Simulation summary

HSE06-D3(BJ)//r2SCAN+rVV10 with a ωB97M-V cluster correction gives the etch step (*O)2SiF2 + F(g) → (*O)SiF3 + *O• (F• breaking the Si-O back bond, from the Si side) on a-SiO₂ with 4.1 F/nm² (Si site with initial d(Si–F) = 1.56, 1.58 Å and d(Si–O) = 1.60, 1.61 Å, 1.45 nm² supercell) (remark: r2SCAN+rVV10 missed its lab check on barriers; one patch of a glass that a learned potential made; one site of one small amorphous model; semilocal DFT tends to lower or remove radicals' barriers; the surface is metastable, as it has a lower form) an intrinsic barrier from the adsorbed state of 0.22 eV, a TS energy relative to separated reactants of 0.11 eV, a reverse barrier of 0.46 eV and a largest cumulative energy rise between any state and a later one on the reaction pathway of 0.22 eV.
binary-encounter-Bethe (BEB) theory on G0W0 levels//ωB97X-D3(BJ) gives gaseous BBr (name: boron monobromide) (remark: not checked against measurements) a k_iz (Maxwellian, T_e = 2 eV) of 2e-16 m³/s, a k_iz (Maxwellian, T_e = 3 eV) of 1.6e-15 m³/s, a k_iz (Maxwellian, T_e = 5 eV) of 1e-14 m³/s and a k_iz (Maxwellian, T_e = 10 eV) of 4.9e-14 m³/s.
LAK on r2SCAN geometries gives rutile-phase GeO₂ (space group P42/mnm) with 6.25% of the Ge atoms replaced by W (2.2×10²¹ cm⁻³) (neutral dopant array, unrelaxed cell (undoped r2SCAN lattice), site symmetry mmm, SOC off) (remark: not checked against measurements; another form is close in energy, and other methods may prefer it; other states lie between the host-like edges) a calculated lowest unoccupied minus highest occupied band energy in the doped supercell over the k-point set of 0.208 eV.
HSE06 on r2SCAN+rVV10 geometries predicts that Sc-doped orthorhombic Pbcn Hf₀.₇₅Zr₀.₂₅O₂ with 12.5% of cation sites doped and charge-compensating O vacancies on 3.12% of O sites (cell and ions relaxed to zero stress, single Hf₂₁Zr₇Sc₄O₆₂ SQS cell) (remark: not checked against measurements) has a HOMO offset relative to the polar orthorhombic Pca2_1 phase, with levels aligned at the anions of -0.40 eV and a CBM relative to the polar Pca21 phase's CBM, anion-aligned of -0.41 eV.
r2SCAN + Kubo-Greenwood on PBEsol geometries gives randomly placed Zr vacancies in AlZr₃ [Pm-3m] (mean over directions with stationary atoms, defect-to-lattice-site ratio 5.8:100, or 8% of the zirconium positions) a ρ_0 of 124 uOhm cm and a residual resistivity per unit defect concentration of 21 μΩ cm per % of sites.
TASK predicts that Zn on Si's site near the interface of amorphous SiO2 on amorphous InGaZnO4 (model 2) (1.6 Å into the amorphous SiO2 from interface 2, at a site bonded to 4 O) (remark: one site in one model; includes a wider rearrangement of the stack; involves a charge at which the stack's own anions bond to each other; not converged with the cell's size; the same calculation in HSE06 missed its lab check) has a Fermi level above the amorphous InGaZnO₄ VBM at which charge states +1 and -2 have equal formation energy of 0.32 eV.
r2SCAN-D4//ωB97X-D3(BJ) predicts that the gas-phase ligand exchange Sn(C2H5)Cl + Zn(C2H5)2 → Sn(C2H5)2 + Zn(C2H5)Cl (remark: not checked against measurements) has a heat of reaction ΔH at 298 K of 0.8 kJ mol⁻¹.
r2SCAN+rVV10 gives the band of the S-H stretch of weakly hydrogen-bonded SH2 bonded to Zn (the lower in wavenumber of 2 such; one mode per cell) at the reacting site before the step S-H* + HfCl4 → S-HfCl3* + HCl on zinc-blende ZnS(110) with 1 ML of H₂S (one per surface Zn), one-third dissociated into SH and H (in-plane cell area of 1.2 nm²) (remark: not checked against measurements) an infrared intensity per cell for polarization perpendicular to the surface of 27 km/mol.
PBE0-D3(BJ)//ωB97X-D3(BJ) predicts that the addition VOCl₃(g) + BCl₃(g) → V(BCl₂O)Cl₄(g) (remark: not checked against measurements) has a heat of reaction ΔH at 298 K of 32.1 kJ mol⁻¹.
harmonic transition-state theory on rev-vdW-DF2 gives SiH₃N(CH₃)₂* → SiH₂N(CH₃)₂* + H* on δ-Ni₂Si(100) (b < a < c), Ni-terminated, 5.7 Cl nm⁻² precoverage (in-plane cell area 1.05 nm²) (remark: this method missed its lab check on clean surfaces' barriers; the layer rearranges into a higher form than its reference, and a lower one may exist; it may split as it lands; may be too fast, as any rise to the separated fragments isn't counted) a log10 of the forward rate constant in s⁻¹ at 200 °C of 12.7, a log10 of the forward rate constant in s⁻¹ at 300 °C of 12.7 and a log10 of the forward rate constant in s⁻¹ at 400 °C of 12.7.
PBE0-D3(BJ)/SMD//B3LYP-D4 predicts that the wet-etch step in which H₃PO₄ in water breaks the Si-O bond of the SiO₂ cluster model Si(OSiH₃)(OH)₂-OSiH₃ (associative attack at 1 molar etchant, with 2 more water molecules included explicitly) (remark: this method missed its lab check; the change with temperature is unreliable) has a lg(k/s⁻¹) per bond from Eyring theory at 80 °C and c(etchant) = 1 mol/L of 1.6 and a lg(k/s⁻¹) per bond from Eyring theory at 160 °C and c(etchant) = 1 mol/L of 1.7.
r²SCAN gives an In atom (bonded to 6 O; 3.72 Å from the defect) at an O vacancy (charge 0; the missing O was bonded to 2 In and 2 Ga; nearest metals Ga at 1.7 Å, In at 1.9 Å, Ga at 2.6 Å, In at 2.7 Å and Ga at 3.6 Å) in amorphous InGaZnO_x (In/Ga/Zn molar ratio 2/3/1) (remark: not checked against measurements; a learned potential made the glass; with the core hole its sign may differ) an initial-state In 1s core-level shift (CLS) from the mean In binding energy in the defect-free film of -0.18 eV and a defect-induced initial-state shift in the In 1s binding energy of the same atom of -0.05 eV.
r²SCAN gives an O atom (bonded to 2 Ga and 1 Zn; 2.20 Å from the defect) at an O vacancy (charge +2; the missing O was bonded to 2 Ga and 1 Zn; nearest metals Ga at 1.9 Å, Ga at 2.1 Å, Zn at 2.5 Å, Ga at 3.4 Å and Ga at 3.5 Å) in amorphous Ga-Zn oxide (Ga:Zn = 2:1) (remark: not checked against measurements; a learned potential made the glass; without the cell's charged background, about 0.2 eV higher per unit of positive charge; with the core hole its sign may differ) an initial-state O 1s core-level shift (CLS) from the mean O binding energy in the defect-free film of 0.14 eV and a defect-induced initial-state shift in the O 1s binding energy of the same atom of 0.74 eV.
rev-vdW-DF2 predicts that HfCp(NMe2)3 adsorbed on bare θ-TaN(0001), ending in Ta (coverage 1.12 × 10¹⁴ cm⁻², molecular state) (remark: the same calculation in r2SCAN+rVV10 missed its lab check; partly dissociated, with a bond stretched by over 18%; the surface is metastable, as it has a lower form) has an E_slab+ads − E_slab − E_ads,free of -3.86 eV.
HSE06 on r2SCAN+rVV10 geometries predicts that germanium-doped tetragonal-phase Hf₀.₇₅Zr₀.₂₅O₂ (P42/nmc), doping level 3.12% of cation sites (cell and ions relaxed to zero stress, single Hf₂₃Zr₈GeO₆₄ SQS cell) (remark: not checked against measurements) has a calculated band-gap energy (counting any defect levels) of 6.1 eV.
DD-r2SCAN predicts that the Bᵢ defect in C [Fd-3m] (spin magnetic moments of 0 and 1 μB in charge states +1 and 0, respectively, metastable in charge state +1) has a mass-weighted lattice relaxation ΔQ between the +1 and 0 charge states of 0.37 amu^½ Å and a maximum displacement of any atom between the q = +1 and q = 0 geometries of 0.04 Å.
GGA-PBEsol predicts that grain boundary diffusion of Br along the Σ5 (310)[001] symmetric tilt grain boundary in fcc Rh (remark: the same calculation in r2SCAN missed its lab check) has a Q = E_f + E_m along [001] (E_f = 0 if no defect must form) of 1.74 eV, a Q = E_f + E_m along [1-30] (E_f = 0 if no defect must form) of 1.72 eV, a minimum activation energy over directions, referenced to bulk diffusion of -1.60 eV and a minimum Q_gb plus segregation energy, relative to lattice diffusion of -3.05 eV.
r2SCAN ΔSCF on HSE06 geometries predicts that an O atom (bonded to 2 Ge at 1.72 to 1.73 Å with an angle of 158°; 3.6 Å from the defect's centre; 2.9 Å into the amorphous GeO2 from the interface) at a Ge dangling bond (backed by two Ge and one O) with added F (charge 0; 0.1 Å into the Ge from the interface) in a stack of GeO₂-covered Ge(001) (remark: atoms' shifts narrowly missed their lab check; one small model of the interface) has a ΔBE (O 1s, same atom, with defect minus without) of -0.13 eV.
HSE06 on r2SCAN geometries gives an O atom (bonded to 2 Ga and 1 Zn; 3.25 Å from the defect) at an O vacancy (charge 0; the missing O was bonded to 2 Ga and 1 Zn; nearest metals Ga at 1.6 Å, Ga at 1.9 Å, Zn at 2.6 Å, Ga at 3.0 Å and Ga at 3.1 Å) in amorphous InGaZnO_x (In/Ga/Zn molar ratio 1/2/1) (remark: such values missed their lab check; a learned potential made the glass) an oxygen-17 quadrupolar coupling C_Q of 5.49 MHz.
HSE gives one N atom replacing one O atom in amorphous In-Ga oxide (In:Ga atomic ratio 1:5) (site-averaged) (remark: a learned potential made the glass; not checked against measurements, and a related check on crystals missed; the sites that gave a value needn't be typical) a reaction energy E_r for occupying the vacant O site from ½N₂ (charge state going from +2 to -1, electron chemical potential at the CBM, negative if downhill) of -1.36 eV.
rev-vdW-DF2 predicts that SiHCl₃ on Si-terminated TaSi₂(10-12) with 6.5 I atoms per nm² preadsorbed (in-plane cell area 1.53 nm²) (remark: the surface itself rearranges; an adsorbed state may be short-lived; the search may have missed a lower arrangement of the layer) has a sum of net atomic Bader charges over the adsorbate of -0.03 e, an adsorption-induced work function change of 0.08 eV and a largest harmonic frequency of the adsorbed species of 2236 cm^-1.
r2SCAN with HSE06 band edges + a hydrogenic model with r2SCAN's band mass gives the Si_In defect in ordered In₀.₂₅Al₀.₇₅P [P-43m] (ordered phase of the alloy, optimal growth conditions for incorporation, chemical potentials of 0 eV (Si) and -0.39 eV (In) relative to their elemental references) (remark: not checked against measurements) a formation energy (charge 0, Fermi level at VBM) of 1.06 eV.
HISS + transition-state theory with r2SCAN prefactors predicts that interstitial O in amorphous InGaZnO4 of low density (5.53 g/cm³) (mean over sites) (remark: a learned potential made the glass; not checked against measurements; it may sooner change its charge at most sites; a lower hop is often missed) has a log10 ν for the lowest-barrier O–O bond handover to another pair of O, ν in s⁻¹, q = 0, at 100 °C of -12.2, a log10 ν for the lowest-barrier O–O bond handover to another pair of O, ν in s⁻¹, q = 0, at 250 °C of -4.9 and a log10 ν for the lowest-barrier O–O bond handover to another pair of O, ν in s⁻¹, q = 0, at 400 °C of -0.9.
HSE06 on r2SCAN geometries predicts that an In atom (neighbours O at 2.12, 2.14, 2.18, 2.21, 2.22 and 2.29 Å; nearest metal In at 3.00 Å; 4.63 Å from the defect) at an O vacancy with one H 3.3 Å away (charge 0; as H on metal; the missing O was bonded to 3 In; the metals nearest to the vacant site are In at 1.6 Å, In at 2.1 Å, In at 2.4 Å, In at 3.1 Å and In at 3.8 Å) in amorphous form of In₂O₃ (remark: not checked against measurements; a learned potential made the glass; this method's Ga and In couplings were 30 to 70% too small in two measured radicals; the isotropic part lacks core polarization; this form is never the stable one in HSE06) has a ¹¹⁵In isotropic hyperfine coupling constant of 85.0 MHz, a smallest-magnitude principal value of the ¹¹⁵In hyperfine tensor of 80.0 MHz, a ¹¹⁵In hyperfine interaction along the principal axis of second-strongest coupling of 81.0 MHz and a largest-magnitude principal value of the ¹¹⁵In hyperfine tensor of 95.0 MHz.